Simulation summary

Within r2SCAN, the (10-12) face of hexagonal ZrAgZn [P6_3/mmc] is found to have a workfunction of 4.02 eV.